Compound & Symmetry & Case & expt. & Functional & Remark & Result \\
\hline
isolated neutral He–Te diatomic system & - & lowest electronic state found, relative to the separated-atom limit & - & scalar-relativistic LDA & not checked against measurements & interaction energy at a separation of 1.4 Å 3.288 eV; interaction energy at a separation of 1.5 Å 2.197 eV; interaction energy at a separation of 1.6 Å 1.558 eV; interaction energy at a separation of 1.8 Å 1.002 eV; interaction energy at a separation of 2 Å 0.853 eV; interaction energy at a separation of 2.2 Å 0.407 eV \\
WSi2 & I4/mmm & Al(W) & - & r2SCAN & - & relaxation volume V_rel calculated with a supercell of 225 lattice sites 3.2 Å^3; shortest defect–Si distance 2.63 Å; Bader charge on the Al point-defect atom 2.12 e \\
amorphous Ta2O5 surface with an OH density of 4.7 nm⁻² & - & reaction O-H* + MoO2Cl2 → O-MoOCl2(OH)* at a full inhibitor layer of trimethoxy(propyl)silane (bound by Si(nPr)(OMe)3 + H* → SiC5H13O2* + CH4O; 1.6 per nm²), 1.27 nm² surface unit cell, gas-phase pressure of 10 Pa & - & transition-state theory on HSE06-D3(BJ)//r2SCAN+rVV10 & not checked against measurements; one patch of a glass that a learned potential made; the product can fall back, so it assumes a further step that takes 1 s; the slab has a lower form; with estimated vibrations & log10(net TOF / s⁻¹) at 250 °C, without competing reactions -4.5; log10(net TOF / s⁻¹) at 400 °C, without competing reactions -6.0; log10(net TOF / s⁻¹) at 550 °C, without competing reactions -7.4 \\
bare anatase TiO2(101) & - & ordered monolayer of the amine C10H6F17N (R-NH2 → RNH2*, R = 1H,1H,2H,2H-perfluorodecyl), 3.45 molecules per nm², 2 per cell & - & optB88-vdW on rev-vdW-DF2 geometries & this kind of calculation missed its lab check; such changes were mostly too negative & work function shift relative to the uncoated surface, from the vacuum potential step in the absence of band bending -0.98 eV \\
one Ne atom on free-standing graphene with a divacancy whose 4 rim atoms are replaced by O & - & at the transition state for passing through & - & r2SCAN+rVV10 & - & maximum displacement d_max of any atom in the sheet 0.61 Å; deformation energy E_def of the sheet 1.01 eV; total spin moment M_s 0.00 μB \\
(10-10)-oriented 180° domain wall in Zn0.917Cd0.083O with the wurtzite structure & - & IDB* zigzag inversion boundary, a single random decoration of 216 lattice sites & - & r2SCAN on r2SCAN+rVV10 geometries & not checked against measurements & domain wall energy 149 mJ/m²; mean DW migration barrier, planar wall, per step 242 mJ/m² \\
bare Al(111) surface & - & etch step SF6(g) → 3 F (each on 1 Al) + SF3 (near the surface, with no covalent bond to it), where the SF3 is held as a cation (SF6 breaking its S-F bond), surface unit cell of 1.10 nm² & - & rev-vdW-DF2//r2SCAN+rVV10 & not checked against measurements; a structure isn't fully relaxed & activation energy from the adsorbed state -0.01 eV; transition state energy with respect to the separated reactants -0.20 eV; reverse reaction barrier 4.88 eV; overall barrier (largest rise from any state to a later one) 0.00 eV \\
the gas-phase dissociation SiCl3(OPh)⁺ → SiCl2(OPh) + Cl⁺ & - & - & - & ωB97M-V//ωB97X-D3(BJ) & not checked against measurements & dissociation energy D_0 9.38 eV \\
LuAu2In & Fm-3m & - & - & r2SCAN + Boltzmann transport with electron-phonon scattering & this method missed its lab check; the phonons aren't converged & intrinsic (phonon-limited) resistivity ρ at 295 K 17.3 uOhm cm; EMFP at 295 K (ρλ product / phonon-limited resistivity) 6.31 nm \\
isolated neutral Se–Pb diatomic system & - & CM-frame energies, classical scattering off the repulsive wall of the lowest electronic state found & - & scalar-relativistic ωB97M-V & not checked against measurements & transport cross section at 100 eV 5.15 Å²; transport cross section at 300 eV 3.35 Å²; transport cross section at 1000 eV 1.92 Å²; transport cross section at 3000 eV 1.05 Å² \\
Ru_Pd in free-standing monolayer penta-PdSe2 & - & - & - & rev-vdW-DF2 & not checked against measurements & formation energy when neutral (from hcp Ru and fcc Pd) 2.03 eV \\
gas-phase dissociation W(iPr)Cl5 → W(iPr)Cl4 + Cl & - & - & - & ωB97M-V//ωB97X-D3(BJ) & not checked against measurements & bond dissociation energy (BDE) at 0 K 1.76 eV \\
vacuum-separated ZrO2 (100) slab containing 6 cation layers and constructed from the monoclinic structure (space group P21/c) & - & +3% equibiaxial strain, adsorbate-free & - & r2SCAN+rVV10 & not checked against measurements & σ_xx of the identically strained bulk (x ∥ 5.39 Å in-plane lattice vector, tensile > 0) 11.47 GPa; bulk in-plane stress normal to the 5.39 Å cell axis at the film's strain (negative if compressive) 9.34 GPa; abs(σ_xy) of the bulk at equal strain (x ∥ 5.39 Å cell edge, xy = film plane) 0.01 GPa; σ_surf along the 5.39 Å cell vector (tension-positive convention) -0.63 N/m; surface stress perpendicular to the 5.39 Å cell edge (tensile positive) -0.16 N/m; surface shear stress magnitude along the 5.39 Å cell vector 0.00 N/m \\
InGaZnO4 (amorphous, quench rate = 3 K/ps) & - & O atom (bonded to 2 In, 1 Ga and 1 Zn at 1.93 to 2.24 Å), sample 7, generated by quenching, no defect introduced & - & r2SCAN & such values missed their lab check; a learned potential made the glass & ¹⁷O C_Q 3.16 MHz; asymmetry parameter η of the electric field gradient tensor 0.54 \\
ScAuAl & P-62c & structure optimized with r2SCAN & - & PBEsol & - & mean Fermi velocity v_F 3.96 ×10⁵ m/s \\
clean GaAs(001)-c(4×4)β & - & reaction As4(g) → As4* (adsorption of a growth species), 1.28 nm² cell & - & RPBE//r2SCAN+rVV10 & not checked against measurements & energy of the adsorbed system relative to the separated surface and adsorbate 0.25 eV \\
Al(acac)Cl adsorbed on Al/Ni-terminated NiAl(110) & - & acac: acetylacetonate & - & rev-vdW-DF2 & this method missed its lab check & E_f [Al(s)/CH4(g)/H2O(g)/HCl(g)/H2(g) references] 1.00 eV \\
tetragonal SrTiO3 & I4/mcm & V(Ti), charge -1, spin 1/2, about C1 symmetry, nucleus: Sr with 12 O at 2.50 to 2.94 Å, 2.5 Å from the atom with the most spin & - & DD-PBE0 on HSE06 geometries & this charge is never the stable one; the state is in doubt; some of the distortion may be the host's own & site spin magnetisation (Voronoi-cell integration) 0.000 electrons \\
TiN(553) & Fm-3m & off-axis (111) (N termination), non-reconstructed, step termination of lowest PBEsol energy at midpoint μ, min. coordination 3 at N, nitrogen deficiency of 0.67 atoms/period after accounting for bulk and terraces & TiN (Fm-3m): work function 3.74 eV (approximate value) & RPBE on rescaled PBEsol geometries & not checked against measurements & work function Φ 5.12 eV \\
gas-phase reaction Mo(NMe2)6 → Mo(NMe2)5 + NMe2 & - & - & - & PBE0-D3(BJ) & not checked against measurements & ΔH_diss(298 K) of the bond 156.1 kJ mol⁻¹; molar reaction entropy Δ_rS_m at 298 K and 1 bar 241 J/(mol K) \\
amorphous AlN with one added Ru atom & - & q = +4, average of the lowest-energy sites of the cells & - & r2SCAN & this method missed its lab check; a learned potential made the glass & distance between Ru and the closest atom 1.94 Å \\
gaseous InCl3(NMe3)⁺ & - & doublet, in loosely held pieces, cation of: trichloro(trimethylamine)indium & - & ωB97X-D3(BJ) & - & shortest In–Cl distance 2.251 Å; d(In–N) 4.620 Å \\
reaction of F⁻ with the SiGe oxide cluster model GeF3-OSiH3 that breaks the Ge–O bond in aqueous solution & - & 3 added explicit waters, c(etchant) = 1 mol/L, along the associative path & - & LC-ωPBE-D3(BJ)/SMD//B3LYP-D4 & this method missed its lab check & activation free energy at 25 °C (largest rise from the reactants or any earlier minimum) 42.5 kJ mol⁻¹; log₁₀(k_TST/s⁻¹) per bond (25 °C, [etchant] = 1 M) 5.3 \\
bare Ag(111) & - & ordered monolayer of the phosphonic acid C12H27O3P (R-PO(OH)2 → RPO3H* + ½ H2, R = dodecyl) & - & r2SCAN+rVV10 on rev-vdW-DF2 geometries & not checked against measurements; a small difference, which magnifies errors & ΔE_rxn per additional molecule for a coverage change from 3.47 to 3.97 nm⁻² (exothermic if negative) -2.6 eV; ΔE_rxn per additional molecule for a coverage change from 3.97 to 4.63 nm⁻² (exothermic if negative) -2.1 eV \\